crystal  symmetry  case  theory  remark  result
trigonal NaAgCdS2 (sodium silver cadmium sulfide)  P3m1  -  r²SCAN  doubtful  mh* (harmonic average over directions) 0.314 mₑ
monoclinic Rb2Al2BiAsH2  Pc  superlattice period 2 + 2  GGA-PBEsol  doubtful  mh* (harmonic average over directions) 0.231 mₑ
In2Ga2P2AsSb  P-4  2 + 2 superlattice  TASK  -  mh* (harmonic average over directions) 0.180 mₑ
cubic NbIrSi (niobium iridium silicide)  F-43m  -  r²SCAN  doubtful  mh* (harmonic average over directions) 0.675 mₑ
orthorhombic Li2MnCl4 (lithium manganese chloride)  Cmmm  -  WC  doubtful  mh* (harmonic average over directions) 1.977 mₑ
orthorhombic ZrSnGe2O8  Cmmm  superlattice period 1 + 1  mBJ  -  mh* (harmonic average over directions) 1.849 mₑ
triclinic ordered SrSbO2Br0.5Cl0.5  P-1  superlattice period 2 + 2  r²SCAN  -  mh* (harmonic average over directions) 1.202 mₑ
trigonal MgYCuAsP  P3m1  superlattice period 1 + 1  vdW-DF2  -  mh* (harmonic average over directions) 0.373 mₑ
LaScAg2Cd2P4  P3m1  2 + 2 superlattice  r²SCAN  -  mh* (harmonic average over directions) 0.227 mₑ
rhombohedral CsKRbAu3As2  R3m  superlattice period 1 + 1  OFR2  -  mh* (harmonic average over directions) 0.592 mₑ
KSbSTe  P21/m  -  HSE  doubtful  mh* (harmonic average over directions) 0.739 mₑ
orthorhombic BaSrOTe  Pma2  superlattice period 2 + 2  r²SCAN  -  mh* (harmonic average over directions) 0.747 mₑ
monoclinic Cd2Mg4S2Te3Se  Cm  -  GLLB-SC  -  mh* (harmonic average over directions) 0.425 mₑ
BaLiCuO2  Imma  1 + 1 superlattice  r²SCAN  -  mh* (harmonic average over directions) 0.963 mₑ
monoclinic Sc2C3N6  C2/m  -  GGA-PBEsol  -  mh* (harmonic average over directions) 1.118 mₑ; median of the energy distribution of optical transitions 5.383 eV
monoclinic AgGa2S3Br  Cm  -  HSE  doubtful  mh* (harmonic average over directions) 1.166 mₑ
tetragonal BaMgSbH  P4/nmm  -  GGA-PBEsol  -  mh* (harmonic average over directions) 0.353 mₑ
monoclinic AgPO2  Pm  -  HLE17  -  mh* (harmonic average over directions) 0.731 mₑ
rhombohedral ordered LiLuPdSi0.5Ge0.5  R3m  superlattice period 2 + 2  TPSS  -  mh* (harmonic average over directions) 0.224 mₑ
tetragonal Ga2SSe2  I41md  -  GGA-PBEsol  -  mh* (harmonic average over directions) 0.382 mₑ; median of the energy distribution of optical transitions 5.251 eV
Ag2InGaO4  P2/m  1 + 1 superlattice  mBEEF  -  mh* (harmonic average over directions) 0.750 mₑ
monoclinic K2BiSbS2Te2  Pm  superlattice period 1 + 1  HSE  doubtful  mh* (harmonic average over directions) 0.913 mₑ
Na2Sr2ZnHgBi2  P-4m2  1 + 1 superlattice  HSE  -  mh* (harmonic average over directions) 0.207 mₑ
wurtzite magnesium selenide  -  -  GGA-PBEsol  -  mh* (harmonic average over directions) 0.522 mₑ
orthorhombic lead hafnium oxide  Amm2  -  r²SCAN  -  mh* (harmonic average over directions) 0.590 mₑ
SiGeO4  I-4  1 + 1 superlattice  HSE  doubtful: two programs disagree under PBEsol  mh* (harmonic average over directions) 4.673 mₑ
monoclinic AgCuAlGaSe2Te2  C2  superlattice period 1 + 1  mBJ  doubtful  mh* (harmonic average over directions) 0.439 mₑ
cubic indium monochloride  Fm-3m  -  HSE  -  mh* (harmonic average over directions) 0.365 mₑ
monoclinic MgZn3Hg2S2Se4  Cm  -  GGA-PBEsol  -  mh* (harmonic average over directions) 0.179 mₑ
tetragonal KCuC2 (potassium copper carbide)  P42/mmc  -  MS-PBEl  doubtful  mh* (harmonic average over directions) 1.126 mₑ
orthorhombic AlGaSe3 (aluminum gallium selenide)  Pmm2  superlattice period 1 + 1  r2SCAN+D4  -  mh* (harmonic average over directions) 0.801 mₑ
monoclinic ordered Cs0.5Rb0.5HTe  Pm  superlattice period 1 + 1  GGA-PBEsol  -  mh* (harmonic average over directions) 0.661 mₑ